First-principles data

1. clean (110) surface of tungsten, surface W atom (bonded to 10 W, and to F and S of the adsorbate; 0.1 Å above the adsorbate-free surface's top heavy atom) beside reacted SF4 (split into S (on W) and 4 × F (on W)), adsorption density 0.88 nm⁻²: RPBE ΔSCF on r2SCAN+rVV10 geometries (remark: its lab check passed, but had no case like this; other products may be lower) W 4f7/2 binding energy (referenced to the Fermi level, calibrated to one measured line) 31.62 eV, W 4f7/2 binding energy shift relative to the substrate peak 0.23 eV